{"compound": "wurtzite AlN", "space_group": "P6₃mc", "system": "Ga-vacancy pair (Ga_Al–V_N), charge -2, spin 1/2, about Cs symmetry, nucleus: N with 3 Al at 1.85 to 1.86 Å and 1 Ga at 2.06 Å, 4.3 Å from the atom with the most spin, mean of 2 alike", "method": "r2SCAN on HSE06 geometries", "quadrupole coupling eQVzz/h of ¹⁴N [MHz]": 0.76, "net spin on the atom (in its Voronoi cell) [electrons]": 0.024}
{"compound": "wurtzite GaN", "space_group": "P63mc", "system": "Os on Ga's site, charge 0, spin 1/2, about Cs symmetry, nucleus: N with 3 Ga at 1.92 to 1.96 Å and 1 Os at 2.05 Å, 2.05 Å from the atom with the most spin, mean of 2 alike", "method": "r2SCAN on HSE06 geometries", "quadrupole coupling eQVzz/h of ¹⁴N [MHz]": 0.73, "net spin on the atom (in its Voronoi cell) [electrons]": 0.064}